We ran Stillinger-Weber (force field) on Cd2HgZnS4 (space group R3m) (+3% uniaxial strain along [1-100], other dimensions held) and found that its ΔE vs. the undeformed cell is 8.011 meV per atom and its longitudinal stress in uniaxial tension (+) or compression (−) is 3.572 GPa. We ran MACE-MPA-0 (machine-learned potential) on Mg4ZnSSe4 (space group R3m) (remark: without LO-TO splitting) and found that its highest Γ-point phonon frequency is 359 cm⁻¹. We ran DFT (r2SCAN) on ZnCdSe2 (space group #26) (remark: without LO-TO splitting) and found that its highest Γ-point phonon frequency is 213 cm⁻¹. When Ga4PAs2Sb (space group #121) is calculated with DFT (r2SCAN), the volume is 23.5 Å³ per atom.